Calculated properties

[HSE06] Sc3RbO5 in No. 187: computed min. direct gap = 5.11 eV, mass density = 4.12 g/cm3
[HSEsol] Cs2Si2S5 in No. 15: computed min. direct gap = 4.32 eV, mass density = 2.85 g/cm3, energy relative to the most stable decomposition products = -49 meV atom⁻¹